DFT results

| crystal | system | functional | remark | result |
|---|---|---|---|---|
| C_O with added H near the a-Al2O3/a-InGaZnO4 interface | 6.9 Å into the amorphous InGaZnO4 from interface 1 | HISS | one site in one model; one charge is only metastable; the glass itself may hold the carrier; the passivant doesn't stay bonded at the defect; includes a wider rearrangement of the stack; an unsure charge correction; its depth differs with its charge; the same calculation in HSE06 missed its lab check | Fermi level above the amorphous InGaZnO4 VBM at which charge states +7 and +5 have equal formation energy 3.92 eV |
| Zn on Si's site near the interface of amorphous SiO2 on amorphous InGaZnO4 | 0.8 Å into the amorphous SiO2 from interface 2, at a site bonded to 4 O | TASK | one site in one model; a metastable level in HSE06; includes a wider rearrangement of the stack; involves a charge at which the stack's own anions bond to each other; not converged with the cell's size; the same calculation in HSE06 missed its lab check | Fermi level above the amorphous InGaZnO4 VBM at which charge states 0 and -1 have equal formation energy 0.46 eV |
| In on Hf's site near the interface of amorphous HfO2 on amorphous InGaZnO4 | 1.5 Å into the amorphous HfO2 from interface 1, at a site bonded to 6 O | TASK | one site in one model; one charge is only metastable; the same calculation in HSE06 missed its lab check | Fermi level above the amorphous InGaZnO4 VBM at which charge states 0 and -1 have equal formation energy -0.14 eV |